First-principles data

formula & space group & case & method & remark & result \\
\hline
Sc2Fe3Si & P6_3/mmc, No. 194 & (10-10) face, thickness t = 4.2 Å & DFT (r2SCAN) & - & magnetization M 1.06 Bohr magnetons per atom \\
Sc6P2As3Sb & C2/m, No. 12 & - & r2SCAN-L & doubtful: it includes the strain energy of another functional's geometry & enthalpy of formation -1.44 eV per atom \\
GePtO4 & Cmmm, No. 65 & - & DFT (PBEsol) & - & average volume per atom 10.2 A^3/atom \\
WPtNi2 & I-4m2, No. 119 & (100) face, thickness t = 7.3 Å & hybrid DFT (HSE06) & - & density of states within about 0.2 eV of the Fermi energy 0.434 states/eV per atom \\
FePd4Pt4 & C2/m, No. 12 & - & hybrid DFT (HSE06) & - & theoretical band-gap energy 0.00 eV \\
TiW7 & P4/mmm, No. 123 & Hf-on-Ti substitution, site fraction 1/4 & r2SCAN+SOC & - & density of states within about 0.4 eV of the Fermi energy 0.401 states/eV per atom \\
TaNb2WP4 & Pmm2, No. 25 & - & HSE12 & doubtful: the average over energy may be far from the value at the Fermi level itself, and can even change the other way & density of states within about 0.4 eV of the Fermi energy 0.264 states/eV per atom \\
Li5CuO4 & - & slab cut parallel to the (100) plane, ~10 Å thick, indexed on the ordered crystal's axes, outermost Li replaced by K & HISS & - & ionization energy 1.94 eV \\
Ag2SbTe2Se & Cmc2_1, No. 36 & (010) face, thickness t = 10.8 Å & hybrid DFT (HSE06) & - & electron work function 4.97 eV \\
BaSn3O4 & P-62c & Li substituting for Sn, 1 in 12 & PET-OMat-S (machine-learned potential) & - & substitution energy -0.43 eV \\
Cr2Pd3Pt3 & Fmmm, No. 69 & - & PBEsol+DMFT & - & theoretical band-gap energy 0.00 eV \\
Sc2LiAl2 & P4/mbm, No. 127 & - & DFT (r2SCAN) & - & theoretical density 2.472 g cm⁻³; average nearest-neighbor distance ⟨dNN⟩ 2.752 Å; a-axis length 6.880 Å; lattice parameter c 4.280 Å; average distance d_avg from Al to the 9 nearest atoms 2.855 Å \\
In4GaP5 & I-4m2 & (100) surface, 4.1 Å film & DFT (r2SCAN) & - & ionization energy 5.57 eV \\
MgPSe3 & R-3, No. 148 & nanosheet, 2-layer & HSEsol & - & ionization energy 6.61 eV \\
Hg6ZnSe3Te4 & Cm & neutral Se-on-Te antisite (site 2 of 4), 42-atom cell, from the pure elements & hybrid DFT (HSE06) & doubtful: it includes the strain energy of another functional's geometry & defect formation enthalpy ΔHf -0.12 eV \\
TaCrN & P31m, No. 157 & C-on-N substitution (site 2 of 2), site fraction 1/9 & BEEF-vdW & - & substitution energy 0.62 eV \\
LaLuSc2O6 & Imm2, No. 44 & Cl-on-O substitution (site 3 of 3), site fraction 1/18 & DFT (r2SCAN) & - & substitution energy 5.08 eV \\
Mg2Cd3AgCu2 & C222 & - & DFT (r2SCAN) & - & average volume per atom 17.3 A^3/atom \\
Pd4AuZn5 & P4/mmm, No. 123 & - & MS-B86bl & doubtful: it includes the strain energy of another functional's geometry & enthalpy of formation -0.50 eV per atom \\
MgSc2Pd3 & P4/mmm & (101) surface, 9.3 Å film & r2SCAN+rVV10 & - & electron work function 3.51 eV \\
Hf3TaS2Se6 & P2/m, No. 10 & - & rVV10 & - & bulk modulus B 38 GPa \\
GaAlSe3 & C2/m, No. 12 & - & r2SCAN+D4 & - & direction-averaged hole mass mh (harmonic mean) 1.206 m₀ \\
TaAs2 (tantalum diarsenide) & I4/mmm, No. 139 & (100) face, thickness t = 10.2 Å & r2SCAN+SOC & - & electron work function 4.43 eV \\
Hf2Ti7MnNb2N12 & Cm, No. 8 & closely spaced impurity pair & r2SCAN+rVV10 & doubtful: it includes the strain energy of another functional's geometry & E(pair) − E(isolated defects) 0.188 eV \\